Simulation summary

formula, symmetry, system, method, remark, result
Al3InP4, #215, "niobium replacing aluminum (Nb_{Al}), alloy with an ordered atomic arrangement", DD-RSH-CAM, -, "ZPL (e⁻ capture at q = +1) 1.48 eV; relaxation energy E_rel (electron capture, initial charge +1) 0.18 eV; average phonon energy ⟨ħω⟩ for electron trapping at a defect of charge +1 41 meV; lower bound on the Huang–Rhys factor S for electron capture in charge state +1 4.5; classical barrier for nonradiative electron capture in the +1 charge state 2.32 eV; Eem (radiative e⁻ capture, initial charge +1) 1.30 eV"
LiNbO3-type TaLiO3, -, platinum replacing lithium (Pt_{Li}), DD-RSH-CAM, a charge may not be stable, "zero-phonon line (ZPL) for hole capture at q = +2 3.90 eV; E_rel (h⁺ capture at q = +2) 1.92 eV; ⟨ħω⟩ (h⁺ capture, initial q = +2) 56 meV; S (Huang–Rhys, lower bound) for h⁺ capture at q = +2 34.2; classical barrier height Eb for nonradiative h⁺ capture at q = +2 0.51 eV; free-to-bound emission peak (radiative hole capture, initial q = +2) 1.97 eV"
Al2SbAs, P-4m2, "interstitial Fe, an ordered alloy", DD-RSH-CAM, a lower state may be missing; this method missed its lab check on levels, "zero-phonon line (ZPL) for hole capture at q = +1 0.80 eV; E_rel (h⁺ capture at q = +1) 0.17 eV; ⟨ħω⟩ (h⁺ capture, initial q = +1) 37 meV; S (Huang–Rhys, lower bound) for h⁺ capture at q = +1 4.7; classical barrier height Eb for nonradiative h⁺ capture at q = +1 0.57 eV; free-to-bound emission peak (radiative hole capture, initial q = +1) 0.63 eV"
ZnMgSe2, #115, "ruthenium interstitial (Ru_{i}), alloy with an ordered atomic arrangement", r2SCAN+rVV10 with HSE06 band edges, a lower state may be missing, "ZPL (e⁻ capture at q = +2) 1.74 eV; relaxation energy E_rel (electron capture, initial charge +2) 0.49 eV; average phonon energy ⟨ħω⟩ for electron trapping at a defect of charge +2 21 meV; lower bound on the Huang–Rhys factor S for electron capture in charge state +2 23.4; classical barrier for nonradiative electron capture in the +2 charge state 0.78 eV; PL FWHM (300 K, electron capture, initial charge +2) 0.39 eV"
MgZn7Se8, F-43m, "Nb on Zn's site, an ordered alloy, on the 4b site with 4 Se neighbours at a mean 2.47 Å", DD-RSH-CAM, -, "zero-phonon line (ZPL) for hole capture at q = 0 2.53 eV; E_rel (h⁺ capture at q = 0) 0.39 eV; ⟨ħω⟩ (h⁺ capture, initial q = 0) 22 meV; S (Huang–Rhys, lower bound) for h⁺ capture at q = 0 17.7; classical barrier height Eb for nonradiative h⁺ capture at q = 0 2.96 eV; free-to-bound emission peak (radiative hole capture, initial q = 0) 2.14 eV"
rutile TiO2, P42/mnm, Re on Ti's site, DD-RSH-CAM, -, "zero-phonon line (ZPL) for hole capture at q = +2 2.15 eV; E_rel (h⁺ capture at q = +2) 1.11 eV; ⟨ħω⟩ (h⁺ capture, initial q = +2) 76 meV; S (Huang–Rhys, lower bound) for h⁺ capture at q = +2 14.5; classical barrier height Eb for nonradiative h⁺ capture at q = +2 0.24 eV; free-to-bound emission peak (radiative hole capture, initial q = +2) 1.04 eV"
Al7BN8, #8, "calcium replacing boron (Ca_{B}), alloy with an ordered atomic arrangement", hybrid DFT (HSE06), not checked against measurements, "ZPL (e⁻ capture at q = 0) 4.54 eV; relaxation energy E_rel (electron capture, initial charge 0) 0.81 eV; average phonon energy ⟨ħω⟩ for electron trapping at a defect of charge 0 81 meV; lower bound on the Huang–Rhys factor S for electron capture in charge state 0 10.0; classical barrier for nonradiative electron capture in the 0 charge state 4.29 eV; Eem (radiative e⁻ capture, initial charge 0) 3.73 eV"
zinc-blende ZnS, F-43m, Ag on Zn's site, hybrid DFT (HSE06), a charge may not be stable; a lower state may be missing, "ZPL (e⁻ capture at q = 0) 2.71 eV; relaxation energy E_rel (electron capture, initial charge 0) 0.23 eV; average phonon energy ⟨ħω⟩ for electron trapping at a defect of charge 0 34 meV; lower bound on the Huang–Rhys factor S for electron capture in charge state 0 6.8; classical barrier for nonradiative electron capture in the 0 charge state 6.60 eV; Eem (radiative e⁻ capture, initial charge 0) 2.47 eV"
cubic TiSrO3, -, vanadium replacing titanium, DD-RSH-CAM, a charge may not be stable; this method missed its lab check on levels, "zero-phonon line (ZPL) for hole capture at q = -1 2.43 eV; E_rel (h⁺ capture at q = -1) 1.17 eV; ⟨ħω⟩ (h⁺ capture, initial q = -1) 89 meV; S (Huang–Rhys, lower bound) for h⁺ capture at q = -1 13.2; classical barrier height Eb for nonradiative h⁺ capture at q = -1 0.34 eV; free-to-bound emission peak (radiative hole capture, initial q = -1) 1.26 eV"
ZnMgO2, #26, "nitrogen interstitial (N_{i}), alloy with an ordered atomic arrangement", r2SCAN with HSE06 band edges, a lower state may be missing, "zero-phonon line (ZPL) for hole capture at q = 0 2.36 eV; E_rel (h⁺ capture at q = 0) 0.96 eV; ⟨ħω⟩ (h⁺ capture, initial q = 0) 83 meV; S (Huang–Rhys, lower bound) for h⁺ capture at q = 0 11.5; classical barrier height Eb for nonradiative h⁺ capture at q = 0 0.51 eV; PL FWHM (300 K, hole capture, initial charge 0) 0.69 eV"
AlGa7As8, #216, "chromium replacing aluminum (Cr_{Al}), alloy with an ordered atomic arrangement", r2SCAN with HSE06 band edges, this method missed its lab check on levels, "zero-phonon line (ZPL) for hole capture at q = -1 0.88 eV; E_rel (h⁺ capture at q = -1) 0.10 eV; PL FWHM (300 K, hole capture, initial charge -1) 0.17 eV"
CdTe, -, tungsten replacing cadmium (W_{Cd}), DD-RSH-CAM, -, "ZPL (e⁻ capture at q = +2) 1.17 eV; relaxation energy E_rel (electron capture, initial charge +2) 0.33 eV; average phonon energy ⟨ħω⟩ for electron trapping at a defect of charge +2 15 meV; lower bound on the Huang–Rhys factor S for electron capture in charge state +2 21.9; classical barrier for nonradiative electron capture in the +2 charge state 0.52 eV; Eem (radiative e⁻ capture, initial charge +2) 0.84 eV"
Si2CN4, #41, gallium replacing carbon (Ga_{C}), DD-RSH-CAM, this method missed its lab check on levels, "ZPL (e⁻ capture at q = 0) 4.73 eV; relaxation energy E_rel (electron capture, initial charge 0) 0.93 eV; average phonon energy ⟨ħω⟩ for electron trapping at a defect of charge 0 88 meV; lower bound on the Huang–Rhys factor S for electron capture in charge state 0 10.5; classical barrier for nonradiative electron capture in the 0 charge state 3.90 eV; Eem (radiative e⁻ capture, initial charge 0) 3.80 eV"
AlInP2, #115, bismuth replacing phosphorus (Bi_{P}), hybrid DFT (HSE06), not converged with the cell's size, "ZPL (e⁻ capture at q = +1) 2.06 eV; relaxation energy E_rel (electron capture, initial charge +1) 0.25 eV; average phonon energy ⟨ħω⟩ for electron trapping at a defect of charge +1 29 meV; lower bound on the Huang–Rhys factor S for electron capture in charge state +1 8.9; classical barrier for nonradiative electron capture in the +1 charge state 3.21 eV; Eem (radiative e⁻ capture, initial charge +1) 1.81 eV"
Al3YN4, #8, "platinum replacing aluminum (Pt_{Al}), ordered compound, not a random alloy, Wyckoff site 2a, 4 × N at d_avg = 1.95 Å", r2SCAN with HSE06 band edges, -, "zero-phonon line (ZPL) for hole capture at q = -1 1.96 eV; E_rel (h⁺ capture at q = -1) 0.59 eV; ⟨ħω⟩ (h⁺ capture, initial q = -1) 47 meV; classical barrier height Eb for nonradiative h⁺ capture at q = -1 0.81 eV; PL FWHM (300 K, hole capture, initial charge -1) 0.46 eV"
rhombohedral perovskite AlLaO3, -, ruthenium replacing aluminum (Ru_{Al}), DD-RSH-CAM, -, "ZPL (e⁻ capture at q = +1) 3.22 eV; relaxation energy E_rel (electron capture, initial charge +1) 1.00 eV; average phonon energy ⟨ħω⟩ for electron trapping at a defect of charge +1 87 meV; lower bound on the Huang–Rhys factor S for electron capture in charge state +1 11.6; classical barrier for nonradiative electron capture in the +1 charge state 1.23 eV; Eem (radiative e⁻ capture, initial charge +1) 2.22 eV"